With scalar-relativistic LDA, we obtain for an isolated pair of neutral Ca and Pd atoms (lowest electronic state found, head-on collision, by centre-of-mass energy) (remark: not checked against measurements) a minimum approach distance at an energy of 1000 eV of 0.585 Å and a minimum approach distance at an energy of 3000 eV of 0.3998 Å.
With rev-vdW-DF2, we obtain for the reaction Ti(N(CH3)2)2Cl2* + AlI2* → Ti(N(CH3)2)2Cl* + AlClI2* on Al-terminated γ-TiAl(110) (remark: this method puts whole depositions too far uphill) a ΔE_rxn (species adsorbed separately) of 0.17 eV.
With r2SCAN-D4//ωB97X-D3(BJ), we obtain for the gas-phase ion-pair formation e⁻ + SiBr(NMe2) → Si(NMe2)⁺ + Br⁻ + e⁻ (remark: not checked against measurements) a thermodynamic threshold energy at 0 K of 7.06 eV.
With r2SCAN-D4//PBE0-D3(BJ), we obtain for the gas-phase reaction HfH4 + HF → HfH3F + H2 a reaction enthalpy at 298 K of -257.5 kJ/mol.
With rev-vdW-DF2, we obtain for the reaction CH3CO* → CH2CO* + H* on Ir(111) (remark: this method missed its lab check) an activation energy from the adsorbed reactant of 0.95 eV.
With RPBE on r2SCAN geometries, we obtain for Au_Al in TiAl3 (titanium trialuminide) (space group I4/mmm, No. 139) (energetically preferred inequivalent site, rich-limit μ set by the bulk elements or by vacancies forming spontaneously, secondary compounds excluded) (remark: not checked against measurements) an E_sol(Au), Ti-rich, μ_Au = E_bulk(Au) of -0.40 eV and an E_sol(Au), Al-rich, μ_Au = E_bulk(Au) of 0.11 eV.
Calculations on F⁻-induced Si–Ge bond scission in the SiGe model cluster SiH(GeH3)2-GeH3 in water (extra explicit waters: 3, etchant: 1 M, mechanism: associative) with B3LYP-D4/C-PCM (remark: this method missed its lab check; ωB97M-V's barriers for Ge and SiGe are far above those from measured etch rates) yield a free energy rise between the two structures that determine the ωB97M-V barrier (25 °C) of 115.4 kJ/mol.
Calculations on Zr on Ti's site at the I2 stacking fault on (0001) in Ti (space group P63/mmc) with RPBE on r2SCAN geometries (remark: not checked against measurements) yield a segregation energy at the site closest to the fault plane (negative = bound) of -0.076 eV.
Calculations on an antiparallel bilayer of GaSe in AbbA BaaB stacking (bottom-up stacking notation, uppercase anions) with rev-vdW-DF2 (remark: not checked against measurements; sensitive to the choice of valence shells) yield an interlayer spacing d (between the facing atomic planes) of 3.246 Å.
With DFT-r2SCAN, we obtain for an O atom (bonded to 2 In and 1 Ga; 3.92 Å from the defect) at interstitial H (charge +1; as a hydroxyl; nearest metals Ga at 2.5 Å, Ga at 2.6 Å, In at 2.7 Å, In at 2.8 Å and In at 2.9 Å) in amorphous indium gallium oxide with an atomic In:Ga ratio of 2:1 (remark: not checked against measurements; a learned potential made the glass; without the cell's charged background, about 0.2 eV higher per unit of positive charge; with the core hole its sign may differ) an O 1s XPS binding energy shift (initial-state approximation) referenced to the mean of all O sites in the defect-free film of 0.12 eV and an initial-state contribution to the O 1s binding energy shift, referenced to the same atom with no defect present of 0.12 eV.
With r2SCAN + a Boltzmann size-effect model, we obtain for C14 CdCu2 (single-crystalline, (11-20) top surface, in-plane current with I ⟂ [0001], specularity parameter p = 0 at all surfaces) (remark: not checked against measurements; its bulk resistivity comes from a calculation that missed its lab check) an electrical resistivity as a 5 nm thin film at 295 K of 17.5 μΩ·cm, an electrical resistivity as a 10 nm thin film at 295 K of 12.0 μΩ·cm and an electrical resistivity as a 20 nm thin film at 295 K of 9.06 μΩ·cm.
With r2SCAN+rVV10//rev-vdW-DF2, we obtain for CpH adsorbed on Al-terminated RuAl(100) (remark: the same calculation in rev-vdW-DF2 missed its lab check) an E_ads (negative if bound) of -1.43 eV and a ΔE_f [CH4(g)/H2(g) reference] of 5.33 eV.
Calculations on the gas-phase reaction RuO4 + SiH3OH → RuO3(OSiH3)(OH) (second reactant: a molecular model of a lone silanol, in its smallest model; surface modeled: silica) with transition-state theory with Eckart tunneling on CCSD(T)//ωB97X-D3(BJ) (remark: not checked against measurements; its basis overbinds saddles with such heavy atoms, so the barrier is probably too low) yield a common logarithm of the high-pressure limiting rate coefficient in cm³ molecule⁻¹ s⁻¹ at 100 °C of -29.5, a common logarithm of the high-pressure limiting rate coefficient in cm³ molecule⁻¹ s⁻¹ at 200 °C of -26.2, a common logarithm of the high-pressure limiting rate coefficient in cm³ molecule⁻¹ s⁻¹ at 300 °C of -24.1 and a common logarithm of the high-pressure limiting rate coefficient in cm³ molecule⁻¹ s⁻¹ at 400 °C of -22.5.
With transition-state theory on rev-vdW-DF2//r2SCAN+rVV10, we obtain for the reaction O-H* + PH2(tBu) → O-PH2* + isobutane (PH2(tBu) = (tert-butyl)phosphine) on amorphous Al2O3 with 7.2 OH/nm² (at a gas pressure of 10 Pa, in a 1.11 nm² simulation cell) (remark: this method missed its lab check on sticking probabilities; one patch of a glass that a learned potential made; other bonds change too; the slab has a lower form; with estimated vibrations) a log10(net TOF / s⁻¹) at 150 °C, without competing reactions of -24.0, a log10(net TOF / s⁻¹) at 250 °C, without competing reactions of -19.4, a log10(net TOF / s⁻¹) at 350 °C, without competing reactions of -16.3 and a log10(net TOF / s⁻¹) at 450 °C, without competing reactions of -13.9.
With DFT-r2SCAN, we obtain for polar orthorhombic (Pca21) ZrO2 with In on 12.5% of the cation sites and Nb on 12.5% of the cation sites (zero stress, one Zr24In4Nb4O64 SQS supercell, coherent switching path through the t-phase) (remark: not checked against measurements) an energy barrier for polarization reversal of 33.7 meV per formula unit, an energy of the switched state relative to the initial state, with the dopant sites unchanged of -0.1 meV per formula unit and a half the switched polarization along c of 49.4 μC/cm².
With RPBE//rev-vdW-DF2, we obtain for BH2OH* → BHOH* + H* on Mo(321) (remark: not checked against measurements) a ΔE_rxn (species adsorbed separately) of -0.65 eV.